DFT (r2SCAN) predicts that VRuIr6 (Pm-3m) (wavelength: 633, thickness: 10) has a yellowness b* of -1, a chroma C* of 1, a share of sunlight that a flat surface absorbs of 26 %, a transmittance of daylight through a film 10 nm thick of 8 %, a width of the hyperbolic range of photon energy of 0.00 eV and a contrast of the reflectance between polarisations at 633 nm of 0 points.

DFT (PBEsol) predicts that hexagonal Sr6NiIn2 (P-62m) (wavelength: 633, thickness: 10) has a yellowness b* of 1, a chroma C* of 1, a share of sunlight that a flat surface absorbs of 39 %, a transmittance of daylight through a film 10 nm thick of 40 %, a width of the hyperbolic range of photon energy of 0.00 eV and a contrast of the reflectance between polarisations at 633 nm of 4 points.

DFT (PBEsol) gives ZrTaC2 (R-3m) (wavelength: 633, thickness: 10) a yellowness b* of -13, a chroma C* of 13, a share of sunlight that a flat surface absorbs of 47 %, a transmittance of daylight through a film 10 nm thick of 52 %, a width of the hyperbolic range of photon energy of 0.00 eV and a contrast of the reflectance between polarisations at 633 nm of 2 points.

DFT (r2SCAN) predicts that LiRu7N (Imm2) (wavelength: 633, thickness: 10) has a yellowness b* of -1, a chroma C* of 1, a share of sunlight that a flat surface absorbs of 31 %, a transmittance of daylight through a film 10 nm thick of 8 %, a width of the hyperbolic range of photon energy of 0.00 eV and a contrast of the reflectance between polarisations at 633 nm of 3 points.

r²SCAN+rVV10 gives orthorhombic Bi7Te (Pnnm) (wavelength: 633, thickness: 10) a yellowness b* of 1, a chroma C* of 2, a share of sunlight that a flat surface absorbs of 24 %, a transmittance of daylight through a film 10 nm thick of 13 %, a width of the hyperbolic range of photon energy of 0.00 eV and a contrast of the reflectance between polarisations at 633 nm of 13 points.

DFT (r2SCAN) gives rhombohedral Cu5Al9TiS20 (R-3m) (wavelength: 555, thickness: 200) a yellowness b* of -4, a chroma C* of 5, a share of sunlight that a flat surface absorbs of 71 %, a transmittance of daylight through a film 200 nm thick of 10 %, a width of the hyperbolic range of photon energy of 0.00 eV and a contrast of the reflectance between polarisations at 555 nm of 3 points.

DFT (r2SCAN) predicts that tetragonal Li5Sn2Bi (P4/nmm) (wavelength: 1550, thickness: 10) has a yellowness b* of 5, a chroma C* of 5, a share of sunlight that a flat surface absorbs of 39 %, a transmittance of daylight through a film 10 nm thick of 30 %, a width of the hyperbolic range of photon energy of 0.18 eV and a contrast of the reflectance between polarisations at 1550 nm of 33 points.

r²SCAN+rVV10 gives Au2Zn3 (Cmcm) (wavelength: 633, thickness: 10) a yellowness b* of 4, a chroma C* of 6, a share of sunlight that a flat surface absorbs of 23 %, a transmittance of daylight through a film 10 nm thick of 26 %, a width of the hyperbolic range of photon energy of 0.00 eV and a contrast of the reflectance between polarisations at 633 nm of 8 points.

DFT (PBEsol) gives hexagonal Ba6NiIn2 (P-62m) (wavelength: 633, thickness: 10) a yellowness b* of -5, a chroma C* of 5, a share of sunlight that a flat surface absorbs of 41 %, a transmittance of daylight through a film 10 nm thick of 32 %, a width of the hyperbolic range of photon energy of 0.00 eV and a contrast of the reflectance between polarisations at 633 nm of 9 points.

DFT (r2SCAN) gives tetragonal K5Sr2O2 (P4/mmm) (wavelength: 633, thickness: 10) a yellowness b* of 21, a chroma C* of 22, a share of sunlight that a flat surface absorbs of 17 %, a transmittance of daylight through a film 10 nm thick of 96 %, a width of the hyperbolic range of photon energy of 0.00 eV and a contrast of the reflectance between polarisations at 633 nm of 2 points.

DFT (PBEsol) predicts that tetragonal V2CoNi (P4/mmm) (wavelength: 1000, thickness: 10) has a yellowness b* of 1, a chroma C* of 1, a share of sunlight that a flat surface absorbs of 33 %, a transmittance of daylight through a film 10 nm thick of 13 %, a width of the hyperbolic range of photon energy of 0.00 eV and a contrast of the reflectance between polarisations at 1000 nm of 6 points.

DFT (r2SCAN) predicts that Y6Sc7Te14 (R-3) (wavelength: 633, thickness: 10) has a yellowness b* of -20, a chroma C* of 20, a share of sunlight that a flat surface absorbs of 54 %, a transmittance of daylight through a film 10 nm thick of 78 %, a width of the hyperbolic range of photon energy of 0.00 eV and a contrast of the reflectance between polarisations at 633 nm of 3 points.

DFT (r2SCAN) predicts that tetragonal Zn19Ta14Te18S4 (P-4m2) (wavelength: 555, thickness: 200) has a yellowness b* of -8, a chroma C* of 8, a share of sunlight that a flat surface absorbs of 66 %, a transmittance of daylight through a film 200 nm thick of 2 %, a width of the hyperbolic range of photon energy of 0.00 eV and a contrast of the reflectance between polarisations at 555 nm of 1 points.

DFT (r2SCAN) predicts that trigonal NiVTeBr2 (P-3m1) (wavelength: 555, thickness: 200) has a yellowness b* of 6, a chroma C* of 12, a share of sunlight that a flat surface absorbs of 71 % and a transmittance of daylight through a film 200 nm thick of 4 %.

DFT (PBEsol) gives SrPd2Al2 (I4/mmm) (wavelength: 633, thickness: 10) a yellowness b* of 25, a chroma C* of 26, a share of sunlight that a flat surface absorbs of 26 %, a transmittance of daylight through a film 10 nm thick of 54 %, a width of the hyperbolic range of photon energy of 0.00 eV and a contrast of the reflectance between polarisations at 633 nm of 4 points.

DFT (r2SCAN) gives orthorhombic CoTi4I3 (Amm2) (wavelength: 555, thickness: 200) a yellowness b* of -1, a chroma C* of 2, a share of sunlight that a flat surface absorbs of 67 %, a transmittance of daylight through a film 200 nm thick of 0.00 %, a width of the hyperbolic range of photon energy of 0.00 eV and a contrast of the reflectance between polarisations at 555 nm of 4 points.

DFT (r2SCAN) gives hexagonal Re6OsIr (P-6m2) (wavelength: 633, thickness: 10) a yellowness b* of -3, a chroma C* of 3, a share of sunlight that a flat surface absorbs of 38 %, a transmittance of daylight through a film 10 nm thick of 21 %, a width of the hyperbolic range of photon energy of 0.00 eV and a contrast of the reflectance between polarisations at 633 nm of 9 points.

DFT (PBEsol) predicts that rocksalt lanthanum monotelluride (wavelength: 633, thickness: 10) has a yellowness b* of 2, a chroma C* of 13, a share of sunlight that a flat surface absorbs of 54 %, a transmittance of daylight through a film 10 nm thick of 68 %, a width of the hyperbolic range of photon energy of 0.00 eV and a contrast of the reflectance between polarisations at 633 nm of 0 points.

DFT (PBEsol) predicts that Cu37Ga9Si6 (R3m) (wavelength: 633, thickness: 10) has a yellowness b* of 4, a chroma C* of 4, a share of sunlight that a flat surface absorbs of 30 %, a transmittance of daylight through a film 10 nm thick of 18 %, a width of the hyperbolic range of photon energy of 0.00 eV and a contrast of the reflectance between polarisations at 633 nm of 2 points.